First-principles data

[DFT-r2SCAN] P at the Σ7 (321)[-111] symmetric tilt grain boundary in bcc Mo, substituting on the most open Mo site, one solute atom per 0.93 nm² (remark: this method missed its lab check): E_seg relative to a substitutional site in bulk Mo (negative if bound) = -0.37 eV